DFT results

| compound | case | method | remark | result |
|---|---|---|---|---|
| V_O near the a-Al2O3/a-InGaZnO4 interface | depth in a-Al2O3 = 1.2 Å, relative to interface 1 | r²SCAN | one site in one model; one charge is only metastable; includes a wider rearrangement of the stack; a lower structure may be missing; the same calculation in HSE06 missed its lab check | transition level above valence band of amorphous InGaZnO4 (+2/+1) 3.09 eV; transition level above valence band of amorphous InGaZnO4 (+2/0) 2.30 eV |
| C replacing O, with added F, close to the interface of the a-SiO2/a-InGaZnO4 heterostructure, model no. 2 | depth in a-InGaZnO4 = 4.0 Å, relative to interface 1 | r²SCAN | one site in one model; one charge is only metastable; the glass itself may hold the carrier; includes a wider rearrangement of the stack; the same calculation in HSE06 missed its lab check | transition level above valence band of amorphous InGaZnO4 (+3/+1) 1.63 eV |